Simulation summary

With PBEsol on r²SCAN+rVV10 geometries, we obtain for a slab model of the tetragonal Hf<sub>0.5</sub>Zr<sub>0.5</sub>O<sub>2</sub> (112) surface (P42/nmc, free-standing, 8 cation layers) (1 NH<sub>3</sub> adsorbed on each side of the slab per 37 Å² cell, Hf and Zr on alternating planes, indexed to a 3.6 × 3.6 × 5.2 Å bulk cell) (remark: not checked against measurements; it may have no barrier to the lower form; sensitive to the arrangement of H; only metastable) a size of the vacuum-level shift from one face to the other of 0.15 eV.